Simulation summary

Q: What does r2SCAN give for B on Si's site next to interstitial F in 4H-SiC (P63mc) (4H polytype, charge 0, on the Si site with 4 C at 1.89 to 1.90 Å) (remark: such values missed their lab check)?
A: The C 1s EB(defective) − EB(pristine) in the initial-state picture for an atom 1.8 Å from the defect centre is -0.31 eV, the C 1s EB(defective) − EB(pristine) in the initial-state picture for an atom 1.9 Å from the defect centre is -0.17 eV, the C 1s EB(defective) − EB(pristine) in the initial-state picture for an atom 2.0 Å from the defect centre is -0.04 eV, the C 1s EB(defective) − EB(pristine) in the initial-state picture for an atom 2.2 Å from the defect centre is 1.86 eV, the Si 2p EB(defective) − EB(pristine) in the initial-state picture for an atom 2.8 Å from the defect centre is 0.01 eV and the Si 2p EB(defective) − EB(pristine) in the initial-state picture for an atom 2.9 Å from the defect centre is 0.00 eV.